First-principles data

PtPdTe2S2 [Pm], Cl substituting for S (next to 2 Pd and 1 Pt), 1 in 8 by rev-vdW-DF2 → mean density of states in a window of roughly ±0.4 eV centred on E$_F$ 0.397 states/eV per atom
hcp Mg, substitutional Ag impurity, 4.17% Ag-doped by DFT-PBEsol → mean density of states in a window of roughly ±0.4 eV centred on E$_F$ 0.379 states/eV per atom